Crystal & Space group & Case & Method & Remark & Result \\
\hline
amorphous In-Ga oxide (In:Ga = 1:1) & - & O atom (bonded to 2 In and 1 Ga; 3.86 Å from the defect) at an O vacancy holding one H (charge -1; as H on metal; the missing O was bonded to 3 In and 1 Ga; nearest metals Ga at 1.7 Å, In at 2.0 Å, In at 2.4 Å, In at 2.7 Å and In at 2.9 Å) & LAK on r2SCAN geometries & such values missed their lab check; a learned potential made the glass; the structure isn't a minimum in HSE06; it may ionize in a larger cell; metals trap two of the electrons, and in HSE06 such forms are almost never as stable as charge +1 & ¹⁷O quadrupolar coupling constant C_Q 4.28 MHz \\
a free-standing (001) film of 6 cation layers cut from monoclinic (P21/c) ZrO2 & - & 2×1 cell, bare, doped with 1 La for Zr and 1 interstitial H per 54 Å² cell, dopants in the second cation layer & PBEsol on r2SCAN+rVV10 geometries & the same calculation in r2SCAN+rVV10 missed its lab check & segregation energy relative to the film center (negative if favorable) -0.879 eV per La \\
one C atom + pristine monolayer graphene (free-standing) & - & - & rev-vdW-DF2 on r2SCAN+rVV10 geometries & barely checked against measurements & binding energy at the most stable site (relative to the free atom, positive if bound) 1.34 eV \\
amorphous multicomponent oxide with In, Ga and Zn cations in a mole ratio of 2:1:3 & - & In atom (bonded to 5 O; to 6 O without the defect; 2.49 Å from the defect) at an O vacancy with one H 3.7 Å away (charge +1; as H on metal; the missing O was bonded to 3 In and 2 Zn; the metals nearest to the vacant site are Zn at 2.2 Å, In at 2.2 Å, In at 2.3 Å, In at 2.5 Å and Zn at 2.5 Å) & LAK on r2SCAN geometries & such values missed their lab check, which had only other elements; a learned potential made the glass & ¹¹⁵In quadrupolar coupling constant C_Q -221 MHz \\
diamond cubic Si & Fd-3m & Au on Si's site next to interstitial Mn, charge 0, spin 2, about Cs symmetry, nucleus: Si with 3 Si at 2.33 to 2.38 Å, 1 Au at 2.47 Å and 1 Mn at 2.73 Å, 2.73 Å from the atom with the most spin, mean of 2 alike & r2SCAN on HSE06 geometries & sensitive to the k-mesh & ∫(ρ↑ − ρ↓) dV over the atom's Voronoi cell -0.089 electrons \\
CCCH$_{2}$CH$_{2}$CHO/Ir(100) & - & - & rev-vdW-DF2 & - & net charge of the adsorbed species by Bader analysis -0.89 e; ΔWF on adsorption, 1.19 nm² per adsorbate -0.79 eV; top harmonic vibrational frequency of the adsorbed species 2994 1/cm \\
p-OSG (SiCOH) with 2 CH3 per 3 Si (cell composition Si$_{27}$C$_{18}$O$_{45}$H$_{54}$) & - & reaction Si-O + CH3OH → Si-OCH3 + H-O of one molecule with one Si-O bond, one scissile bond of 1.61 Å selected for a low-lying transition state, with 4 O around the target Si and 2 Si around the leaving O, whose other bond is at 148° to it & r2SCAN on r2SCAN+rVV10 geometries & barely checked against measurements; the glass is a bond-switching model; probably about 0.2 eV too low, to judge by coupled cluster on molecules & energy of the activated complex relative to the free gas and the bare glass 1.02 eV; activation energy relative to the molecule's lowest-energy state next to the bond 1.10 eV \\
wurtzite GaN co-doped with Zn (16.7% of cation sites) and Sn (16.7% of cation sites) & - & zero stress, single Ga$_{32}$Zn$_{8}$Sn$_{8}$N$_{48}$ SQS, homogeneous polarization switching via the nonpolar h-BN-like phase & r2SCAN & the same calculation in r2SCAN+rVV10 missed its lab check; real films switch at far lower fields & E$_{c}$ (intrinsic, max. path slope, forward) 31.9 MV/cm; backward intrinsic coercive field (maximum-slope estimate from the switching path) 31.8 MV/cm \\
ordered Hf$_{0.5}$Zr$_{0.5}$O$_{2}$ & Pc, No. 7 & strontium–hydrogen defect pair (Sr$_{\mathrm{Hf}}$–H$_{\mathrm{i}}$), polar orthorhombic phase, alternating Hf/Zr (001) layers, charge state -1 & r2SCAN & - & q$_{Bader}$(O) for one atom 1.2 Å from the defect center -1.36 e; q$_{Bader}$(O) for one atom 2.1 Å from the defect center -1.35 e; q$_{Bader}$(O) for one atom 2.3 Å from the defect center -1.33 e; q$_{Bader}$(O) for one atom 2.5 Å from the defect center -1.30 e; q$_{Bader}$(Zr) for one atom 2.7 Å from the defect center 2.65 e; 2-atom average of the O net atomic charge (Bader) at 2.9 Å from the defect center -1.33 e \\
InAlP2 (P-4m2) with Ge on 1.56% of the P sites (3.4×10²⁰ cm⁻³) & - & ordered alloy, periodic array of neutral dopants, at the undoped r2SCAN lattice, no spin-orbit coupling & LAK on r2SCAN geometries & not checked against measurements & fraction of the conduction band edge state on germanium 0.4 %; conduction band edge spin splitting (minority minus majority) 0.005 eV \\
α-quartz SiO2(10-10) with 7.6 vicinal silanols per nm², after replacing 7.6 OH per nm² by F & - & periodic surface cell, 1.31 nm² in area & HSE06//r2SCAN+rVV10 & - & VBM of the upper half of the slab vs. vacuum -10.51 eV; CBM of the slab's upper half vs. vacuum -1.91 eV \\
HO$_{2}$⁻-mediated Si–H bond oxidation of the Si model cluster Si(SiH$_{3}$)$_{3}$–H in water & - & stepwise oxidation, etchant concentration 1 mol/L, no extra explicit H2O & r2SCAN-D4/SMD//B3LYP-D4 & this method missed its lab check; with so few waters the separated reactants lie too high, so the etchant seems too reactive & G(reactant complex) − G(separated reactants) at 25 °C 23.3 kJ/mol; Gibbs free energy of the intermediate (adduct) relative to the separated reactants at 25 °C -16.3 kJ/mol; relative free energy ΔG of transition state 2 (H–O formation with rupture of Si–H and O–O) at 25 °C with the separated reactants taken as zero 7.5 kJ/mol; Gibbs free energy change from the separated reactants to the product complex at 25 °C -426.7 kJ/mol \\
[WOF(OH)$_{4}$]2− in water & - & octahedral structure, 2S + 1 = 2 & ωB97M-V/SMD//B3LYP-D4 with no outer waters & - & tungsten–fluorine Wiberg bond order (WBO) 0.37; Wiberg bond index (WBI) of the W–oxo bond 1.62; smallest W–O(hydroxide) Wiberg bond index (WBI) 0.56; greatest Wiberg bond index from W to a hydroxido ligand 0.63 \\
cubic Y$_{2}$O$_{3}$ & Ia$\bar{3}$, No. 206 & calcium–hafnium defect pair (Ca$_{\mathrm{Y}}$–Hf$_{\mathrm{Y}}$), lowest-energy configuration for each charge state & HSE06 & not checked against measurements & ε(-/0) − E$_{v}$ 5.42 eV; dε(0/-1)/dP, referenced to the VBM 20 meV/GPa; pressure coefficient of E$_{C}$ − ε(0/-1) 8 meV/GPa \\
bare alpha-Al$_{2}$O$_{3}$(0001) & - & ligand transfer O* + CCl4 → O-CCl3* + Cl*, which hands Cl to a top Al atom (originally bonded to 3 O), periodic surface cell, 1.37 nm² in area & RPBE//r2SCAN+rVV10 & not checked against measurements; other bonds change too; the saddle may be that of another motion & E$_{a}$,rev 3.29 eV \\
Mo & Im$\bar{3}$m, No. 229 & interstitial N paired with Si substituting for Mo, supercell of 108 sites, d$_{pair}$ = 1.76 Å, no host neighbors in common, CN(N–Mo) = 5 & r2SCAN & not checked against measurements; the interaction reaches far, so further shells and periodic images may matter & binding energy of the complex (positive if association is favoured) 0.710 eV \\
monolayer ZrS2 on a polar monolayer of CuBiP2S6 & - & √3×√3 on 1×1 cells, rotated by 30°, the polar layer strained to fit, the polar layer's dipole towards ZrS2, which lies on its side with the Cu & HSE06 on r2SCAN+rVV10 geometries & not checked against measurements & calculated band gap 1.38 eV \\
monoclinic ZrO$_{2}$ & - & aluminum–gallium defect pair (Al$_{\mathrm{Zr}}$–Ga$_{\mathrm{Zr}}$), charge -1, spin 1/2, about C1 symmetry, nucleus: Zr with 7 O at 2.05 to 2.35 Å, 4.89 Å from the atom with the most spin & DD-PBE0 on HSE06 geometries & this charge is never the stable one & e²qQ/h (⁹¹Zr) -39.7 MHz; ∫(ρ↑ − ρ↓) dV over the atom's Voronoi cell 0.001 electrons \\
amorphous gallium-zinc oxide (2:1 Ga:Zn) & - & O atom (bonded to 2 Ga and 2 Zn at 1.88 to 2.24 Å), pristine, quenched model 6 & r2SCAN & such values missed their lab check; a learned potential made the glass & ¹⁷O quadrupolar coupling constant C_Q -2.82 MHz; EFG tensor asymmetry 0.39 \\
hydroxylated monoclinic HfO$_{2}$($\bar{1}$11) with terminal and bridging OH densities of 2.3 and 2.3 nm⁻² respectively & - & band of the bend of OH bonded to two Hf (the higher in wavenumber of 2 such; 2 modes per cell) at the reacting site before the step O-H* + SiCl4 → O-SiCl3* + HCl, computational cell 1.3 nm² in area & r2SCAN+rVV10 & such values missed their lab check in r2SCAN+rVV10 & intensity-weighted average harmonic wavenumber 1084 1/cm; harmonic freq. (deuterated, H → D) 786 1/cm \\
initially bare InP(110), after adsorbing 5.4 I per nm² & - & 1.47 nm² cell & RPBE//r2SCAN+rVV10 & a rebuilt layer, which a real surface needn't reach; r2SCAN+rVV10 missed its lab check on level shifts & vacuum potential energy step change from the unmodified surface, relative to the deep-slab potential 1.01 eV \\
amorphous In-Ga oxide (In:Ga = 1:5) & - & Ga atom (bonded to 5 O; to 4 O without the defect; 3.44 Å from the defect) at interstitial H (charge -1; as a hydroxyl; nearest metals Ga at 2.3 Å, Ga at 2.5 Å, Ga at 2.6 Å, Ga at 2.7 Å and Ga at 2.7 Å) & r2SCAN & not checked against measurements; a learned potential made the glass; metals trap two of the electrons, and in HSE06 such forms are almost never as stable as charge +1; includes a lasting rearrangement of the glass; without the cell's charged background, about 0.2 eV higher per unit of positive charge; with the core hole its sign may differ & initial-state ΔBE(Ga 1s) vs. the Ga mean in the defect-free film 0.03 eV; Ga 1s binding energy shift in the initial-state approximation, relative to the same atom without the defect 0.04 eV \\
regular Si–O bond near the SiO$_{2}$/Al$_{0.25}$Ga$_{0.75}$N interface on the polar faces & - & 1.6 Å into the amorphous SiO2 from interface 1, the metal face, (0001), of Al0.25Ga0.75N against SiO2, total charge 0, reaction: Si-O + H2O → Si-OH + H-O & HSE06 + transition-state theory with a kT/h prefactor & one path at one site in one model; the molecule starts bonded to another atom; may include a change elsewhere in the stack; not checked against measurements & log10 of the zero-point-energy-corrected forward reaction frequency in Hz (s⁻¹) at 125 °C -12.1; log10 of the zero-point-energy-corrected forward reaction frequency in Hz (s⁻¹) at 400 °C -1.6 \\
W substituting for Al at the Σ3 (111)[1-10] symmetric tilt grain boundary in CsCl-type RuAl & - & 1.62 solute atoms per nm² & PBEsol & not checked against measurements; the solute's site lies off the boundary plane & ΔE$_{seg}$, most stable site, referenced to the like site in bulk RuAl (negative for binding) 0.61 eV \\